First-principles data

Formula  Symmetry  Case  Method  Remark  Result
BeZn₃Se₂Te₂  Pmm2, no. 25  -  GGA-PBEsol  -  reciprocal of the direction-averaged inverse hole effective mass 0.237 mₑ; Voigt–Reuss–Hill shear modulus 29.32 GPa; VRH-averaged elastic modulus E 75.58 GPa; isotropic Poisson ratio (VRH) 0.289; isotropic aggregate VP 4.260 km s⁻¹
RbMgAuTe₂  Cmme, no. 67  -  GGA-PBEsol  without LO-TO splitting  highest-frequency Γ mode without LO–TO splitting 282 cm-1
TaMo  Fd3̄m, no. 227  -  HSE03  -  cell volume per atom 16.5 Å3/atom
InAl3P3As  P3m1  -  r2SCAN meta-GGA  -  frequency of the lowest Γ-point optical mode (negative values denote imaginary frequencies) 58.57 cm-1
ZnCd3SSe2Te  Cm  +1% uniaxial strain along [010]  HSE06 hybrid DFT  -  unit-cell parameter a 14.25 angstrom; cell parameter along the b axis 4.312 angstrom; lattice parameter c 7.424 angstrom; D_calc 5.337 g/cm3; average distance from each atom to its closest neighbor 2.557 angstrom; shortest Te nearest-neighbour distance 2.665 angstrom
In₄BP₂Sb₃  R3m, no. 160  -  GGA-PBEsol  -  cell volume per atom 27.4 Å3/atom
Ti₂MoZr₆N₃  C2/m, no. 12  -  PBEsol+DMFT  -  computed band gap 0.00 eV
ordered Mg₀.₂₅Cd₀.₇₅S  P3m1, no. 156  -1.5% uniaxial strain along [0001]  PET-OMAD-S+D3(BJ) (machine-learned potential)  -  total energy per atom referenced to zero strain 0.991 meV atom⁻¹; stress along the uniaxial loading direction (positive for tension) -0.880 GPa
SrPbSO₆  P312, no. 149  -  DSH  -  computed direct band gap 4.517 eV
W3Pt6CoCu2  Cmmm  -  r2SCAN meta-GGA  -  net spin moment 0.20 μB per atom
InGa₅Sb₅As  P3m1, no. 156  -  PET-OMat-S+D3(BJ) (machine-learned potential)  -  elastic stiffness constant C44 23.79 GPa; isotropic Poisson ratio (VRH) 0.270; empirically predicted hardness HV 3.994 GPa; isotropic aggregate VP 3.906 km s⁻¹; aggregate shear-wave velocity VS 2.192 km s⁻¹; Debye temperature derived from elastic moduli 236.8 K
ordered CsSrSb₀.₅As₀.₅  P4mm, no. 99  -  sX-LDA  -  computed band gap 1.26 eV